Calculated properties

[HSE06 on r²SCAN geometries] non-crystalline InGaZnO₄ formed by cooling at 270 kelvin per picosecond, O atom (bonded to 1 In and 2 Ga; 3.12 Å from the defect) at interstitial H (charge -1; as H on metal; nearest metals Ga at 1.5 Å, Zn at 2.5 Å, In at 2.6 Å, Zn at 2.9 Å and In at 3.3 Å) (remark: such values missed their lab check; a learned potential made the glass; usually not the lowest form at this charge): ¹⁷O quadrupole coupling constant (C_Q) = 5.67 MHz